TiNiSi-type LaPtSn [Pnma] by r²SCAN+rVV10 → density 10.51 g/cm³, energy above competing phases 16 meV/atom, cohesive energy 5.76 eV/atom, states at Fermi level 0.67 per eV per atom
Cu3 In2 [P$\bar{3}$m1] by r²SCAN → volume 17 Å³/atom